DFT results

DD-r²SCAN gives an oxygen interstitial neighboring an interstitial hydrogen atom (O$_\text{i}$–H$_\text{i}$) in o-hafnium oxide (Pca2$_{1}$, No. 29) (most stable geometry for each charge state) (remark: not checked against measurements) a charge-state -3 relaxation volume, Fermi level pinned to the valence band edge of 11.4 Å³, an Ω$_{rel}$ for q = -3 with E$_{F}$ at the conduction-band minimum of 6.0 Å³, a change in formation energy per unit tensile biaxial strain in the (001) plane for charge state -3 with the Fermi level at the valence band maximum of -108 meV/% and a strain derivative of the defect formation energy under uniaxial tension along [100], charge state -3, Fermi level at the VBM of 52 meV/%.

HISS gives an O vacancy holding one H in amorphous InGaZnO4 (cooled at 3 K/ps) (remark: a learned potential made the glass; not checked against measurements; leaves out levels buried in the valence band; some of its traps are shallow in r2SCAN, and may ionise in a larger cell) a scatter (standard deviation) over sites of the occupied Kohn-Sham defect level, q = -1 of 0.35 eV.